Calculated properties

monoclinic AuBi3 [P21/m]; r²SCAN+rVV10; unscreened plasma energy of free electrons: 5.35 eV; least unscreened plasma energy over polarisations: 4.31 eV; lowest plasmon: 13.96 eV; plasmonic quality −ε1/ε2 at 633 nm: 0.69; sunlight absorbed by an opaque piece: 25 %; daylight through a 10 nm film: 13 %
orthorhombic V3Ru4Ga [Pmmm]; DFT (r2SCAN); unscreened plasma energy of free electrons: 3.98 eV; least unscreened plasma energy over polarisations: 2.36 eV; lowest plasmon: 15.53 eV; sunlight absorbed by an opaque piece: 39 %; daylight through a 10 nm film: 10 %; width of hyperbolic range: 0.00 eV